Calculations on titanium at the Σ3 (112)[1-10] symmetric tilt grain boundary in fcc copper (0.63 nm² per solute atom) with r2SCAN meta-GGA (remark: this method missed its lab check) yield an E_seg at the most favorable segregation site, relative to a substitutional site in bulk Cu (negative if bound) of -0.21 eV.